Calculated properties

r2SCAN+U gives Mn10Li9O20 (No. 1) a volume of 9.4 Å³/atom. hybrid DFT (HSE06) gives Li3SbO4 (No. 13) a calculated least direct gap of 5.21 eV. r2SCAN+rVV10 gives the (211) surface of LiAlTe2 (I-42d) a surface energy of 0.58 J/m2. DFT (r2SCAN) predicts that a (211)-oriented GaTa5B2 surface (No. 140) has a surface energy of 2.98 J/m2.